DFT results

NH₂-functionalized (101) face of α-cristobalite SiO₂ (4.9 groups/nm²), band of the torsion of CH3 bonded to N (mixed with the Hf-N stretch of N bonded to two C and Hf; one mode per cell) at the reacting site after the step N-H* + Hf(NEtMe)4 → N-Hf(NEtMe)3* + HNEtMe, 1.6 nm² cell | rev-vdW-DF2 (remark: not checked against measurements; one of several forms of this termination; the product may have lower forms) | infrared intensity (per cell, field normal to the surface) 2.3 km/mol